Computed values

Formula & Space group & Functional & Magnetic moment per atom [μB per atom] \\
\hline
AlGaCa$_2$O$_5$ & Ima2 & r2SCAN & 0.00 \\